crystal	space group	system	theory	remark	result
BaCoSO	P2₁/m	Sr incorporated on the Ba sublattice, 1 out of 8	BEEF-vdW	doubtful: it includes the strain energy of another functional's geometry	substitution energy E_sub 0.15 eV
Y₂IrPd₃Ga₄	P4̄m2	Ag incorporated on the Ir sublattice, 1 out of 4	r2SCAN+SOC	doubtful: it includes the strain energy of another functional's geometry	substitution energy E_sub 1.10 eV
K₃Ta₂BiO₉	P3̄m1	Zr incorporated on the Ta sublattice, 1 out of 4	LAK	-	max. atomic spin moment m_s 0.094 μB
Na₂ThAg₂Se₄	C2/m	-	HSE06	-	calculated direct band gap 2.012 eV
La₃Pt₂In₃	P6̄2m	neutral La vacancy, pure-element reservoirs, 24-atom supercell	PBEsol	-	formation enthalpy 3.45 eV
Hf2MnRh	Fm-3m	(110) surface, 9.0 Å film	HSE06	-	magnetization M 0.39 μB/atom
ordered Ta₀.₅Nb₀.₅W₃	Cmmm	neutral W on the Ta site, periodic cell with 32 atoms	r2SCAN	-	mean outward relaxation of the nearest neighbours around the defect -0.019 Å; maximum host-atom displacement 0.020 Å
ordered MgS₀.₅Se₀.₅	Pmn2₁	-	PET-OMat-S (machine-learned potential)	-	largest normal-mode wavenumber at the simulation cell's Brillouin-zone center 330.4 cm⁻¹
Y₂S₂Se	Immm	-	r2SCAN	-	a-axis length 4.035 Å; unit cell dimension b 5.381 Å; unit cell dimension c 12.74 Å
FeIr₄Zn	-	thin (110)-oriented layer, approximately 8 Å thick, with Os on the outermost Fe sites	BEEF-vdW	-	DOS near E_F (about ±0.2 eV) 1.076 states/eV per atom; spin polarization around the Fermi energy -4.13 %; max. atomic spin moment m_s 2.159 μB
Ir₁₀CoAu	C2/m	-	TPSS	doubtful: it includes the strain energy of another functional's geometry	mixing energy relative to Ir₅Au and Ir₅Co in the Cmmm structure 23.77 meV per atom
(101̄0)-oriented Sc₄PtCu₂Ga surface	R3̄m	d_slab = 4.0 Å	PBEsol	-	WF 3.35 eV
(001)-oriented FeZn₂ surface	I4₁/amd	d_slab = 21.8 Å	PBEsol	-	magnetization M 0.70 μB/atom
Zr4Zn3Al	P4/mmm	(110) surface, 8.6 Å film	LDA	-	WF 4.05 eV
CaCu₂P₂	I4/mmm	-	HSE12s	-	DOS near E_F (about ±0.4 eV) 0.168 states/eV per atom
NbMo3S4Se4	Pmm2	-	vdW-DF2	-	DOS near E_F (about ±0.4 eV) 0.352 states/eV per atom